First-principles data

[DFT-PBEsol] Hg₂Rh in I4/mmm: logarithmically averaged phonon energy ħω_log = 6.4 meV, product λ⟨ω²⟩ of EPC constant and mean square phonon frequency = 23 meV², μ₀H_c(0 K) = 0 mT
[DFT (r2SCAN)] Bi₃Zr₅Se in P6₃/mcm: logarithmically averaged phonon energy ħω_log = 10.6 meV, clean-limit London penetration depth (r2SCAN) = 88 nm, ξ_0 (clean limit, r2SCAN) = 229 nm, relative spread of the superconducting gap Δ_k across the Fermi surface in r2SCAN = 36 %, r2SCAN-calculated λ × mean-squared phonon energy = 108 meV²